Crystal, Symmetry, Case, Theory, Remark, Result
Mn2CoSn3, Cmmm, "Ge substituting for Sn (site 2 of 2), 1 in 18", GGA-PBEsol, -, DOS within ~0.4 eV of EF 0.749 states/eV per atom; spin polarisation of the electronic states near the Fermi level -43.04 %; total magnetic moment per cell 28.89 μ_B; largest atomic spin magnetic moment 2.215 μ_B
YbAu3, Pmmn, "(001) surface plane, 10.4 Å thick film", MS-PBEl, doubtful: it includes the strain energy of another functional's geometry, surface energy σ 0.85 J/m²